We ran r2SCAN+D3(BJ) on monoclinic ordered Sr2TeBr0.5Cl1.5 in Cm and found that its highest zone-center phonon frequency of the computed cell is 188.2 1/cm and its energy of mixing ΔE_mix (reference states: Sr2TeBr2 and Sr2TeCl2, both in space group P-3m1) is 5.329 meV/atom.
We ran MACE-MPA-0 (machine-learned potential) on orthorhombic ordered LaAu2Zn0.5Cd1.5 in C222 and found that its highest zone-center phonon frequency of the computed cell is 152.0 1/cm and its energy of mixing ΔE_mix (reference states: LaAu2Zn2 and LaAu2Cd2, both in space group I4/mmm) is 8.197 meV/atom.
We ran r2SCAN meta-GGA on cubic La3AlO in Pm-3m and found that its highest zone-center phonon frequency of the computed cell is 352.1 1/cm, its νH is 0.258, its longitudinal acoustic velocity (polycrystalline average) is 4.583 km s⁻¹, its aggregate shear-wave velocity VS is 2.616 km s⁻¹ and its ΘD (elastic) is 294.1 K.
When B2 AuMg in Pm-3m is calculated with PET-MAD-S 1.6 (machine-learned potential), the highest zone-center phonon frequency of the computed cell is 258.4 1/cm.
When orthorhombic ordered Zn0.5Cd0.5Ti2O5 in Amm2 is calculated with GFN1-xTB (tight binding), the highest zone-center phonon frequency of the computed cell is 839.6 1/cm.
We ran MACE-MPA-0+D3(BJ) (machine-learned potential) on monoclinic CaBiAlO4 in C2/m and found that its highest zone-center phonon frequency of the computed cell is 752.0 1/cm.
When wurtzite MgO is calculated with DFT (PBEsol), the highest zone-center phonon frequency of the computed cell is 554.7 1/cm.
We ran rVV10 on rhombohedral Sc2CCl2 in R-3m (remark: doubtful: it relaxed to a cell whose proportions differ from the given one's by over 8%) and found that its highest zone-center phonon frequency of the computed cell is 577.2 1/cm.
When trigonal SrZnAsH in P3m1 is calculated with DFT (PBEsol), the highest zone-center phonon frequency of the computed cell is 1203 1/cm.
When monoclinic KAgO2 in C2/c is calculated with HISS+SOC, the highest zone-center phonon frequency of the computed cell is 646.6 1/cm.
We ran HSE06 hybrid DFT on monoclinic Cd3HgZn2Te3Se3 in Cm and found that its highest zone-center phonon frequency of the computed cell is 202.3 1/cm and its energy of mixing ΔE_mix (reference states: Cd3HgZn2Te6 and Cd3HgZn2Se6, both in space group Cm) is 12.34 meV/atom.
When cubic VTlF3 in Pm-3m is calculated with HSE06 hybrid DFT (remark: doubtful: two programs disagree under PBEsol), the highest zone-center phonon frequency of the computed cell is 485.4 1/cm.
When hexagonal AlIn2P3 in P6_322 is calculated with PET-OMat-S (machine-learned potential), the highest zone-center phonon frequency of the computed cell is 280.6 1/cm.
We ran AM05 on tetragonal ZnSe in P4_2/mnm and found that its highest zone-center phonon frequency of the computed cell is 230.2 1/cm.
When tetragonal Pd2PtSn in P4/mmm is calculated with SevenNet-0 (machine-learned potential), the highest zone-center phonon frequency of the computed cell is 168.3 1/cm and the energy of mixing ΔE_mix (reference states: Pt3Sn and Pd3Sn, both in space group Pm-3m) is -18.12 meV/atom.
When cubic NiPd3Si8 in Pm-3m is calculated with r2SCAN meta-GGA, the highest zone-center phonon frequency of the computed cell is 375.2 1/cm.
We ran MACE-MPA-0 (machine-learned potential) on MgCd2Te3 in Pm and found that its highest zone-center phonon frequency of the computed cell is 232.9 1/cm and its energy of mixing ΔE_mix (reference states: MgTe and CdTe, both in space group R3m) is 5.190 meV/atom.
When triclinic Cu2TeI3Br3 in P1 is calculated with r2SCAN+D3(BJ), the highest zone-center phonon frequency of the computed cell is 204.2 1/cm and the energy of mixing ΔE_mix (reference states: Cu2TeBr6 and Cu2TeI6, both in space group R-3) is 4.619 meV/atom.
We ran SevenNet-l3i5 (machine-learned potential) on BaMnNiSb2 in F222 and found that its highest zone-center phonon frequency of the computed cell is 147.4 1/cm.
When trigonal BaCdO2 in P3_121 is calculated with HSE06 hybrid DFT, the highest zone-center phonon frequency of the computed cell is 549.8 1/cm.
We ran r2SCAN+D3(BJ) on CuAuF4 in C2/m and found that its highest zone-center phonon frequency of the computed cell is 525.5 1/cm.
We ran PET-OMAD-S (machine-learned potential) on hexagonal Re3C in P-6m2 and found that its highest zone-center phonon frequency of the computed cell is 693.3 1/cm.
When monoclinic Ca3La3AsP2S3 in Cm is calculated with HSE06 hybrid DFT, the highest zone-center phonon frequency of the computed cell is 266.8 1/cm and the energy of mixing ΔE_mix (reference states: CaLaAsS and CaLaPS, both in space group R3m) is 1.030 meV/atom.
We ran r2SCAN meta-GGA on monoclinic ordered Sr0.5Ca0.5SbN in Pm and found that its highest zone-center phonon frequency of the computed cell is 654.1 1/cm and its energy of mixing ΔE_mix (reference states: CaSbN and SrSbN, both in space group P21/m) is 23.45 meV/atom.